Simulation summary

[HSE06 hybrid DFT] GaInZnTe2Se2 (space group #5): highest Γ-point phonon frequency of the simulation cell = 228.0 cm-1, excess enthalpy over a mechanical mixture of C2 ZnIn2Te2Se2 and C2 ZnGa2Te2Se2 = 7.453 meV atom⁻¹
[LMBJ] ordered Ge0.5Si0.5C (space group #160), at a pressure of 5 GPa: computed band gap = 1.02 eV
[r2SCAN meta-GGA] ordered Cs0.5Rb0.5Al0.5In0.5O2 (space group #10): mean distance d_avg of the 6 nearest atoms from the Al site = 2.052 Å
[DFT (PBEsol)] AgCuIn (space group I4mm), -3% biaxial strain in the (100) plane: electronic density of states near the Fermi level (within about 0.2 eV) = 0.272 states/eV per atom, mean Fermi velocity ⟨vF⟩ = 11.38 10⁵ m/s, energy relative to the unstrained structure = 4.923 meV atom⁻¹, average of the two in-plane principal stresses (tension taken as positive) = -1.321 GPa
[DFT-LDA] Fe8Co2AlSn (space group I4/mmm): computed band gap = 0.00 eV
[r2SCAN meta-GGA] Y-Cu-In compound YCuIn (space group #12): volume per atom = 21.4 Å^3/atom
[N12] Pt-Co-Pd compound PtCo4Pd (space group #10): magnetic moment = 1.20 Bohr magnetons per atom
[MACE-MPA-0 (machine-learned potential)] Sc3TiSn2N2 (scandium titanium tin nitride) (space group #156): volume per atom = 16.5 Å^3/atom
[PET-OMat-S (machine-learned potential)] Nb-V-Pt compound Nb6VPt (space group #200): formation enthalpy = -0.21 eV per atom
[r2SCAN meta-GGA] YNiZnSi2 (yttrium nickel zinc silicide) (space group #119) (remark: without LO-TO splitting): top zone-centre optical mode = 446 cm-1
[HSE06 hybrid DFT] Mn2FeSi (manganese iron silicide) (space group #123), using the Mn2FeZn cell parameters (remark: doubtful: it relaxed to a cell whose proportions differ from the given one's by over 8%): electronic density of states near the Fermi level (within about 0.2 eV) = 0.425 states/eV per atom, spin polarisation in the vicinity of the Fermi level = -34.85 %, maximum spin magnetic moment on a single atom = 4.105 Bohr magnetons
[r2SCAN meta-GGA] Sr-Ni-Al compound SrNi2Al (space group #166): formation enthalpy = -0.33 eV per atom
[MACE-MPA-0 (machine-learned potential)] WTi2VC4 (tungsten titanium vanadium carbide) (space group #160): shear modulus (VRH average) = 192.4 GPa, Young's modulus (Voigt–Reuss–Hill average) = 480.1 GPa, single-crystal elastic constant C11 = 571.7 GPa, single-crystal elastic constant C12 = 188.0 GPa, single-crystal elastic constant C13 = 209.4 GPa, single-crystal elastic constant C33 = 497.3 GPa
[TM] Mg-Al-Sn compound Mg6AlSn (space group #38): volume per atom = 21.1 Å^3/atom
[r2SCAN meta-GGA] Sc-Cu-Ru-Rh compound Sc8CuRuRh2 (space group #139): ρ = 5.067 g/cm3, mean nearest-neighbor separation = 2.760 Å, cell parameter a = 4.533 Å, c-axis length = 23.28 Å, mean distance d_avg of the 14 nearest atoms from the Sc site = 3.233 Å
[DFT (PBEsol)] Ti-Zn-Pt compound Ti8Zn3Pt (space group #12): longitudinal wave speed cL in a polycrystal = 5.488 km s⁻¹, transverse wave speed cT in a polycrystalline solid = 2.774 km s⁻¹, Debye temperature from elastic constants = 370.2 K
[r2SCAN+SOC] CaCu4P2 (calcium copper phosphide) (space group #166): computed band gap = 0.00 eV
[MACE-MPA-0 (machine-learned potential)] Ga2B4As3Sb3 (space group #156): lowest q = 0 optical phonon frequency ν_opt (minus sign if imaginary) = 41.10 cm-1
[PET-MAD-S 1.6 (machine-learned potential)] Al4BSb5 (space group R3m): formation enthalpy = -0.03 eV per atom
[PET-OMat-S (machine-learned potential)] Cd-Ti-Mo compound CdTi2Mo (space group #123) (remark: without LO-TO splitting): top zone-centre optical mode = 277 cm-1
[SG4] TaMoNb4W6 (space group I4/mmm): bulk modulus = 262 GPa
[MACE-MPA-0 (machine-learned potential)] Li-Lu-Ni-Sn compound LiLuNiSn (space group #216): volume per atom = 16.8 Å^3/atom
[vdW-DF2] LiI (space group P-3m1), -1% uniaxial strain along [1-100]: lowest q = 0 optical phonon frequency ν_opt (minus sign if imaginary) = 45.35 cm-1
[HSE06 hybrid DFT] CsTlCu2Br3Cl (space group P1): volume per atom = 36.7 Å^3/atom